{"compound": "amorphous Si0.819C0.181:H (6 at.% H, mass density 2.420 g cm⁻³)", "method": "r2SCAN+rVV10", "remark": "a learned potential made the glass", "E [GPa]": 141, "average distance between bonded atoms [angstrom]": 2.203, "formation energy E_f [eV atom⁻¹]": 0.234, "hydrostatic pressure P [GPa]": -1.2}